Crystal & Space group & Theory & Result \\
\hline
CoRu2Ni & P3m1 & DFT-PBEsol & magnetic moment 0.45 μ_B/atom \\
BiSbSe3 & R3m & PET-MAD-S 1.6+D3(BJ) (machine-learned potential) & heat of formation -0.37 eV atom⁻¹ \\